Simulation summary

La on the Th site in Mg$_{2}$Th in No. 227 (1/8 substitution) was studied in MACE-MPA-0 (machine-learned potential), where its substitution energy equals -0.3 eV.
Lu substituting for Sc in Mg2Sc3Pd3 in P63/mcm (1 in 12) was studied in MACE-MPA-0 (machine-learned potential), where its substitution energy equals -0.1 eV.
Y on the La site (next to 4 Ag, 6 La and 4 Zn) in La$_{4}$AgZn$_{3}$ in No. 123 (1/16 substitution) was studied in PET-OMat-S (machine-learned potential), where its substitution energy equals -0.1 eV.
Within GGA-PBEsol, In on the Al site in AgAlSe$_{2}$O$_{8}$ in No. 12 (1/4 substitution) is found to have a substitution energy of 3.7 eV.
Within HSE06 hybrid DFT, Zn on the Cu site in Pt$_{2}$CuS$_{4}$ in No. 10 (1/4 substitution) is found to have a substitution energy of -0.1 eV.
Hf on the Ti site in Ti$_{6}$N in No. 12 (1/24 substitution) was studied in HSE06 hybrid DFT (remark: doubtful: it includes the strain energy of another functional's geometry), where its substitution energy equals 0.3 eV.
Within r²SCAN+D3(BJ), Zn on the In site (site 1 of 6) in In$_{6}$AlP$_{6}$As in No. 160 (1/18 substitution) (remark: doubtful) is found to have a substitution energy of 0.7 eV.
Zr on the Sc site (site 2 of 4) in YSc$_{4}$InN$_{6}$ in No. 6 (1/16 substitution) was studied in PET-OMat-S (machine-learned potential), where its substitution energy equals -0.2 eV.
S on the Se site (site 5 of 8) in TaSn$_{2}$PtSe$_{8}$ in No. 156 (1/32 substitution) was studied in HSE06 hybrid DFT (remark: doubtful: it includes the strain energy of another functional's geometry), where its substitution energy equals 0.1 eV.
Ir on the Rh site in V$_{7}$Rh in No. 229 (1/4 substitution) was studied in MACE-MPA-0 (machine-learned potential), where its substitution energy equals -0.7 eV.
Within r2SCAN meta-GGA, Mg on the Co site in Ta$_{2}$Co in No. 140 (1/8 substitution) is found to have a substitution energy of 3.1 eV.
Within mBEEF, Cs on the Rb site (next to 3 Bi and 6 K) in Rb$_{2}$K$_{4}$SbBi in No. 187 (1/6 substitution) (remark: doubtful: it includes the strain energy of another functional's geometry) is found to have a substitution energy of 0.1 eV.
Within HSE06 hybrid DFT, S substituting for O in La5Sn3O in Fmmm (1 in 4) (remark: doubtful: it includes the strain energy of another functional's geometry) is found to have a substitution energy of 2.9 eV.
Pb on the Sn site in Cd$_{2}$Sn$_{2}$PSb$_{3}$ in No. 5 (1/8 substitution) was studied in GGA-PBEsol, where its substitution energy equals 0.5 eV.
P on the Se site in Cu$_{3}$NbS$_{3}$Se in No. 160 (1/4 substitution) was studied in GGA-PBEsol, where its substitution energy equals 1.6 eV.
In on the Au site in Au$_{4}$Ag in No. 12 (1/24 substitution) was studied in PET-MAD-S 1.6 (machine-learned potential), where its substitution energy equals -0.4 eV.
Within HSE06 hybrid DFT, Au on the Ag site in Sr$_{2}$YAg$_{2}$ in No. 127 (1/12 substitution) (remark: doubtful: it includes the strain energy of another functional's geometry) is found to have a substitution energy of -1.1 eV.
Zn on the Ge site in YFeGe in No. 139 (1/10 substitution) was studied in r2SCAN meta-GGA (remark: doubtful: it relaxed to a cell whose proportions differ from the given one's by over 8%), where its substitution energy equals 1.5 eV.
Zr substituting for Nb in TlNbOF4 in C2 (1 in 4) was studied in r2SCAN meta-GGA (remark: doubtful: it includes the strain energy of another functional's geometry), where its substitution energy equals 0.7 eV.
Within GGA-PBEsol, Pd on the Pt site (next to 6 Mg and 3 Sc) in MgScPt in No. 157 (1/18 substitution) is found to have a substitution energy of 0.7 eV.
Ir on the Ga site in FeCo$_{2}$Ga in No. 225 (1/8 substitution) was studied in PET-OMat-S (machine-learned potential), where its substitution energy equals 1.4 eV.
Ir on the Ni site in ZrNi$_{2}$Si$_{2}$ in No. 139 (1/10 substitution) was studied in HSE06 hybrid DFT, where its substitution energy equals -0.4 eV.
Within GGA-PBEsol, Hf on the Ti site (site 1 of 2) in Ti$_{2}$Si$_{2}$MoC$_{5}$ in No. 156 (1/8 substitution) is found to have a substitution energy of 0.0 eV.
Within GGA-PBEsol, Cl on the S site in WSTe in No. 216 (1/16 substitution) is found to have a substitution energy of 0.5 eV.
Within SOGGA, Na on the Li site in Li$_{2}$TlBiCl$_{6}$ in No. 148 (1/6 substitution) (remark: doubtful: it includes the strain energy of another functional's geometry) is found to have a substitution energy of 0.1 eV.
Within r2SCAN meta-GGA, Ir on the Co site in CoGaGe in No. 62 (1/8 substitution) is found to have a substitution energy of -0.2 eV.
Mn on the Co site in FeCoNiAl in No. 216 (1/8 substitution) was studied in r2SCAN meta-GGA, where its substitution energy equals 0.5 eV.
Within SevenNet-0 (machine-learned potential), Pd on the Ir site in rutile IrO$_{2}$ (1/8 substitution) is found to have a substitution energy of 1.0 eV.
Nb on the Zr site in half-Heusler ZrPdGe (1/8 substitution) was studied in MS2 (remark: doubtful: it includes the strain energy of another functional's geometry), where its substitution energy equals 1.9 eV.
The point defect As_N in Mn3AuN in Pm-3m (1 in 8) was studied in GGA-PBEsol (remark: not the ground state), where its substitution energy equals 4.7 eV.
Within DFT-LDA, Cl on the Te site (site 5 of 5) in Zn$_{7}$Se$_{2}$Te$_{5}$ in No. 8 (1/15 substitution) (remark: doubtful: it includes the strain energy of another functional's geometry) is found to have a substitution energy of 0.5 eV.
Ni substituting for Pd (next to 4 Au, 7 Pd and 1 W) in WPd4Au in Pmmm (1 in 24) was studied in GGA-PBEsol, where its substitution energy equals 0.4 eV.